First-principles data

According to DD-r2SCAN, the F–vacancy pair moving on the O sublattice in HfSiO$_4$ [I4$_1$/amd, #141] (path: the lowest for long-range travel, charge +1) (remark: a rival form or path lies close; not checked against measurements) has a lowest principal value of the migration dipole tensor, P$_{saddle}$ − ⟨P$_{ground}$⟩ with the ground state averaged over its orientations (positive when it dilates the lattice) of -3.6 eV, a second-largest eigenvalue of the migration dipole tensor P$_{sad}$ − ⟨P$_{gs}$⟩, ground state averaged over its orientations, positive sign for dilation of -2.4 eV and a largest principal value of the saddle-point elastic dipole tensor relative to the orientationally averaged ground-state dipole tensor (positive for lattice expansion) of 4.6 eV.

According to DFT-PBEsol, the Y–vacancy pair moving on the In sublattice in bixbyite In$_2$O$_3$ (path: the lowest for long-range travel, charge -3) (remark: a rival form or path lies close; not checked against measurements) has a lowest principal value of the migration dipole tensor, P$_{saddle}$ − ⟨P$_{ground}$⟩ with the ground state averaged over its orientations (positive when it dilates the lattice) of -10.8 eV, a second-largest eigenvalue of the migration dipole tensor P$_{sad}$ − ⟨P$_{gs}$⟩, ground state averaged over its orientations, positive sign for dilation of -0.3 eV and a largest principal value of the saddle-point elastic dipole tensor relative to the orientationally averaged ground-state dipole tensor (positive for lattice expansion) of 7.6 eV.

According to DFT-PBEsol, Ge diffusing interstitially in 4H-SiC (path: the lowest for long-range travel within one plane, charge 0) (remark: a rival form or path lies close; not checked against measurements) has a lowest principal value of the migration dipole tensor, P$_{saddle}$ − ⟨P$_{ground}$⟩ with the ground state averaged over its orientations (positive when it dilates the lattice) of -18.1 eV, a second-largest eigenvalue of the migration dipole tensor P$_{sad}$ − ⟨P$_{gs}$⟩, ground state averaged over its orientations, positive sign for dilation of -2.7 eV and a largest principal value of the saddle-point elastic dipole tensor relative to the orientationally averaged ground-state dipole tensor (positive for lattice expansion) of 4.8 eV.

At the DFT-PBEsol level, Al diffusing interstitially in zinc-blende GaP [F$\bar{4}$3m, #216] (path: the lowest for long-range travel, charge +3) (remark: not checked against measurements) shows a lowest principal value of the migration dipole tensor, P$_{saddle}$ − ⟨P$_{ground}$⟩ with the ground state averaged over its orientations (positive when it dilates the lattice) of -0.9 eV, a second-largest eigenvalue of the migration dipole tensor P$_{sad}$ − ⟨P$_{gs}$⟩, ground state averaged over its orientations, positive sign for dilation of 1.5 eV and a largest principal value of the saddle-point elastic dipole tensor relative to the orientationally averaged ground-state dipole tensor (positive for lattice expansion) of 1.5 eV.

At the DFT-PBEsol level, the Ta–vacancy pair moving on the Co sublattice in α-Co (path: the lowest for long-range travel) (remark: a rival form or path lies close; the same calculation in RPBE missed its lab check) shows a lowest principal value of the migration dipole tensor, P$_{saddle}$ − ⟨P$_{ground}$⟩ with the ground state averaged over its orientations (positive when it dilates the lattice) of -2.3 eV, a second-largest eigenvalue of the migration dipole tensor P$_{sad}$ − ⟨P$_{gs}$⟩, ground state averaged over its orientations, positive sign for dilation of 4.9 eV and a largest principal value of the saddle-point elastic dipole tensor relative to the orientationally averaged ground-state dipole tensor (positive for lattice expansion) of 7.5 eV.

At the hybrid DFT (HSE06) level, Ag diffusing interstitially in zinc-blende SiGe (an ordered alloy, path: the lowest for long-range travel, charge +1) (remark: not checked against measurements) shows a lowest principal value of the migration dipole tensor, P$_{saddle}$ − ⟨P$_{ground}$⟩ with the ground state averaged over its orientations (positive when it dilates the lattice) of -1.7 eV, a second-largest eigenvalue of the migration dipole tensor P$_{sad}$ − ⟨P$_{gs}$⟩, ground state averaged over its orientations, positive sign for dilation of 3.4 eV and a largest principal value of the saddle-point elastic dipole tensor relative to the orientationally averaged ground-state dipole tensor (positive for lattice expansion) of 3.4 eV.

At the RPBE level, Cr migration by the vacancy mechanism in fcc Ir [Fm-3m] (path: the lowest for long-range travel, on Ir's site, paired with a vacancy of Ir) (remark: a rival form or path lies close; the same calculation in PBEsol missed its lab check) shows a lowest principal value of the migration dipole tensor, P$_{saddle}$ − ⟨P$_{ground}$⟩ with the ground state averaged over its orientations (positive when it dilates the lattice) of -0.2 eV, a second-largest eigenvalue of the migration dipole tensor P$_{sad}$ − ⟨P$_{gs}$⟩, ground state averaged over its orientations, positive sign for dilation of 4.2 eV and a largest principal value of the saddle-point elastic dipole tensor relative to the orientationally averaged ground-state dipole tensor (positive for lattice expansion) of 14.7 eV.

According to hybrid DFT (HSE06), Al diffusing interstitially in c-Si (path: the lowest for long-range travel, charge +1) (remark: a rival form or path lies close; the same calculation in r2SCAN missed its lab check) has a lowest principal value of the migration dipole tensor, P$_{saddle}$ − ⟨P$_{ground}$⟩ with the ground state averaged over its orientations (positive when it dilates the lattice) of -2.9 eV, a second-largest eigenvalue of the migration dipole tensor P$_{sad}$ − ⟨P$_{gs}$⟩, ground state averaged over its orientations, positive sign for dilation of -1.7 eV and a largest principal value of the saddle-point elastic dipole tensor relative to the orientationally averaged ground-state dipole tensor (positive for lattice expansion) of 7.5 eV.